[DFT-HSE06] Y2VFeO2Se4 [C2/m] (remark: doubtful): energy of mixing from YVOSe2 and YFeOSe2 in the C2/m structure = 23.34 meV/atom